DFT results

Compound & Space group & Functional & E_f [eV per atom] \\
\hline
SrSbO3 & R3 & PBEsol+D3(BJ) & -2.15 \\